We ran LDA on TiSrO3 (P4mm) (on the lattice of BaTiO3) (remark: doubtful) and found that its hole mass (harmonic mean over directions) is 1.216 m_e.